Compound, System, Theory, Remark, Result
a-InGaZnO₄ (cooling rate 270 K/ps), "O atom (bonded to 1 In and 2 Ga; 3.56 Å from the defect) at interstitial H (charge -1; as H on metal; nearest metals In at 1.8 Å, In at 2.8 Å, Zn at 3.1 Å, Ga at 3.1 Å and Zn at 3.3 Å)", LAK on r2SCAN geometries, such values missed their lab check; a learned potential made the glass; usually not the lowest form at this charge, ¹⁷O NMR quadrupolar coupling parameter C_Q 4.61 MHz
amorphous In-Ga-Zn-O (In:Ga:Zn = 3:1:2), "O atom (bonded to 1 In, 1 Ga and 1 Zn; to 2 In, 1 Ga and 1 Zn without the defect; 3.43 Å from the defect) at interstitial H (charge -1; as a hydroxyl; nearest metals Zn at 2.3 Å, In at 2.4 Å, In at 2.7 Å, In at 2.8 Å and In at 3.0 Å)", r²SCAN, "such values missed their lab check; a learned potential made the glass; metals trap two of the electrons, and in HSE06 such forms are almost never as stable as charge +1; includes a lasting rearrangement of the glass", ¹⁷O NMR quadrupolar coupling parameter C_Q 3.38 MHz; quadrupole asymmetry parameter η 0.35
amorphous In-Ga-Zn oxide (In:Ga:Zn = 2:1:2), "O atom (bonded to 3 In; to 4 In without the defect; 2.85 Å from the defect) at an O vacancy (charge +2; the missing O was bonded to 2 In and 2 Zn; nearest metals Zn at 1.8 Å, In at 2.3 Å, Zn at 2.9 Å, In at 2.9 Å and Zn at 3.2 Å)", HSE06 on r2SCAN geometries, "such values missed their lab check; a learned potential made the glass; the sign means little, as η is near 1", ¹⁷O NMR quadrupolar coupling parameter C_Q -4.91 MHz
amorphous In-Ga-Zn-O (In:Ga:Zn = 3:2:1), "O atom (bonded to 2 In, 1 Ga and 1 Zn; 2.70 Å from the defect) at an O vacancy holding two H (charge +2; as one H on metal and a hydroxyl; the missing O was bonded to 2 In and 1 Zn; nearest metals In at 1.9 Å, Zn at 2.3 Å, In at 2.6 Å, Ga at 2.9 Å and Ga at 3.3 Å)", r²SCAN, such values missed their lab check; a learned potential made the glass, ¹⁷O NMR quadrupolar coupling parameter C_Q -3.64 MHz; quadrupole asymmetry parameter η 0.82